First-principles data

AgAuB₂O₄ (space group C2, #5) by r2SCAN+D3(BJ) (remark: doubtful: the cell and its end members may not have kept one structure) → formation energy referenced to the C2/c phases of AgBO₂ and AuBO₂ -18.18 meV atom⁻¹